First-principles data

Within HSE06 on r²SCAN geometries, an O atom (bonded to 2 Ga and 1 Zn at 1.81 to 1.98 Å) in amorphous In-Ga-Zn oxide (In:Ga:Zn = 2:1:2) (defect-free, quenched sample 5) (remark: such values missed their lab check; a learned potential made the glass; the sign means little, as η is near 1) is found to have a quadrupole coupling C_Q of ¹⁷O of -4.66 MHz.

Within HSE06 on r²SCAN geometries, an O atom (of a hydroxyl; neighbours Zn at 2.01 Å (which has 4 O), Zn at 2.09 Å (4 O), In at 2.24 Å (5 O); H at 0.988 Å; 0.99 Å from the defect) at two interstitial H from a split H2 (charge 0; as one H on metal and a hydroxyl; the metals nearest to either H are Zn at 1.6 Å, Zn at 2.4 Å, Zn at 2.5 Å, In at 2.6 Å and In at 2.7 Å) in a-InZnO (In:Zn = 1:5) (remark: such values missed their lab check; a learned potential made the glass; includes a lasting rearrangement of the glass) is found to have a quadrupole coupling C_Q of ¹⁷O of -4.40 MHz and a field-gradient asymmetry η of 0.59.

Within LAK on r²SCAN geometries, an O atom (bonded to 1 In and 2 Zn; 3.95 Å from the defect) at two interstitial H from a split H2 (charge 0; as one H on metal and a hydroxyl; the metals nearest to either H are Zn at 1.7 Å, Zn at 1.8 Å, Ga at 2.3 Å, Zn at 2.5 Å and In at 2.7 Å) in a-InGaZnO (In:Ga:Zn = 1:3:6) (remark: such values missed their lab check; a learned potential made the glass) is found to have a quadrupole coupling C_Q of ¹⁷O of 1.81 MHz.

An O atom (bonded to 2 In and 1 Ga; 2.47 Å from the defect) at an O vacancy (charge 0; the missing O was bonded to 3 In and 1 Ga; nearest metals In at 1.7 Å, Ga at 2.1 Å, In at 2.3 Å, In at 2.4 Å and Ga at 3.0 Å) in a-InGaO (In:Ga = 1:2) was studied in HSE06 on r²SCAN geometries (remark: such values missed their lab check; a learned potential made the glass), where its quadrupole coupling C_Q of ¹⁷O equals 6.66 MHz.